First-principles data

Nb4VN5 [R-3m]
functional: PET-OMat-S (machine-learned potential)
elastic constant C44: 156.1 GPa

Au₂CuSn₃ [P6₃/mcm, No. 193]
functional: PET-MAD-S 1.6 (machine-learned potential)
elastic constant C44: 22.13 GPa

InGaNSb [R3m, No. 160]
functional: PET-OMat-S (machine-learned potential)
elastic constant C44: 20.04 GPa
Poisson's ratio (Hill average): 0.342
longitudinal speed of sound in a polycrystal: 3.846 km/s
transverse speed of sound in a polycrystal: 1.886 km/s
elastic Debye temperature: 223.7 K

Ir6GeSi2 [P-6]
functional: PET-OMAD-S (machine-learned potential)
elastic constant C44: 93.62 GPa
Poisson's ratio (Hill average): 0.425

WAl₅ [P6₃22, No. 182]
functional: PET-MAD-S 1.6 (machine-learned potential)
elastic constant C44: 90.15 GPa

BaSrNb₂O₆ [P4/mmm, No. 123]
functional: LDA
elastic constant C44: 77.34 GPa
Poisson's ratio (Hill average): 0.284
longitudinal speed of sound in a polycrystal: 7.296 km/s
transverse speed of sound in a polycrystal: 4.006 km/s
elastic Debye temperature: 565.8 K

BAlP₂ [P4̄m2, No. 115]
functional: MACE-MPA-0+D3(BJ) (machine-learned potential)
elastic constant C44: 60.82 GPa

HfMoCN [P3m1, No. 156]
functional: MACE-MPA-0 (machine-learned potential)
elastic constant C44: 45.11 GPa
Poisson's ratio (Hill average): 0.337
longitudinal speed of sound in a polycrystal: 5.916 km/s
transverse speed of sound in a polycrystal: 2.932 km/s
elastic Debye temperature: 436.1 K

ordered GaP₀.₂As₀.₈ [I4̄m2, No. 119]
functional: GFN1-xTB (tight binding)
elastic constant C44: 38.71 GPa
Poisson's ratio (Hill average): 0.276
Vickers hardness (empirical estimate): 4.645 GPa
longitudinal speed of sound in a polycrystal: 4.572 km/s
transverse speed of sound in a polycrystal: 2.542 km/s
elastic Debye temperature: 293.4 K

NbWTaSi₆ [I4mm, No. 107]
functional: PET-OMat-S (machine-learned potential)
elastic constant C44: 163.3 GPa
Poisson's ratio (Hill average): 0.211
longitudinal speed of sound in a polycrystal: 6.682 km/s
transverse speed of sound in a polycrystal: 4.045 km/s
elastic Debye temperature: 547.0 K

RuCo₄Si₁₀ [I4/mmm, No. 139]
functional: PET-OMat-S (machine-learned potential)
elastic constant C44: 86.66 GPa

Sn₂PbSeTe₂ [P3m1, No. 156]
functional: PET-OMat-S (machine-learned potential)
elastic constant C44: 16.87 GPa
Poisson's ratio (Hill average): 0.300
longitudinal speed of sound in a polycrystal: 2.659 km/s
transverse speed of sound in a polycrystal: 1.421 km/s
elastic Debye temperature: 148.7 K

Li₃Zn [Fm3̄m, No. 225]
functional: PBE+D3
elastic constant C44: 19.33 GPa
Poisson's ratio (Hill average): 0.318

MgHgZnO₃ [P3m1, No. 156]
functional: MACE-MPA-0 (machine-learned potential)
elastic constant C44: 20.14 GPa

L12 ScGa3 [Pm-3m], on the lattice of ScAl3
functional: r2SCAN
elastic constant C44: 36.98 GPa
Poisson's ratio (Hill average): 0.282
longitudinal speed of sound in a polycrystal: 4.645 km/s
transverse speed of sound in a polycrystal: 2.561 km/s
elastic Debye temperature: 330.1 K

Cu₂CdSiO₄ [P3̄m1, No. 164]
functional: MACE-MPA-0 (machine-learned potential)
elastic constant C44: 26.32 GPa

CaMg₄Mn [P6̄m2, No. 187]
functional: MACE-MPA-0 (machine-learned potential)
elastic constant C44: 6.12 GPa

Zn₃SeTe₂ [P3m1, No. 156]
functional: PET-OMAD-S (machine-learned potential)
elastic constant C44: 21.33 GPa

ordered InP₀.₂₅As₀.₇₅ [R3m, No. 160]
functional: PET-OMat-S+D3(BJ) (machine-learned potential)
elastic constant C44: 23.04 GPa
Poisson's ratio (Hill average): 0.293
Vickers hardness (empirical estimate): 4.013 GPa
longitudinal speed of sound in a polycrystal: 4.129 km/s
transverse speed of sound in a polycrystal: 2.232 km/s
elastic Debye temperature: 244.8 K

Hf₅Al₂C₃ [R3̄m, No. 166]
functional: PET-OMAD-S (machine-learned potential)
elastic constant C44: 96.86 GPa

NaLaTi2O6 [P4/mmm]
functional: MACE-MPA-0+D3(BJ) (machine-learned potential)
elastic constant C44: 85.99 GPa
Poisson's ratio (Hill average): 0.285
longitudinal speed of sound in a polycrystal: 8.088 km/s
transverse speed of sound in a polycrystal: 4.432 km/s
elastic Debye temperature: 647.3 K

Al₂TaNbO₈ [I4̄m2, No. 119]
functional: MACE-MPA-0 (machine-learned potential)
elastic constant C44: 35.08 GPa
Poisson's ratio (Hill average): 0.369
longitudinal speed of sound in a polycrystal: 7.396 km/s
transverse speed of sound in a polycrystal: 3.370 km/s
elastic Debye temperature: 508.5 K

Fe3Rh [R-3m]
functional: MACE-MPA-0 (machine-learned potential)
elastic constant C44: 67.09 GPa
Poisson's ratio (Hill average): 0.334
longitudinal speed of sound in a polycrystal: 5.769 km/s
transverse speed of sound in a polycrystal: 2.883 km/s
elastic Debye temperature: 410.7 K

K₃NaTe₂O₈ [P3̄m1, No. 164]
functional: SevenNet-0+D3(BJ) (machine-learned potential)
elastic constant C44: 6.81 GPa
Poisson's ratio (Hill average): 0.321
longitudinal speed of sound in a polycrystal: 3.703 km/s
transverse speed of sound in a polycrystal: 1.903 km/s
elastic Debye temperature: 243.9 K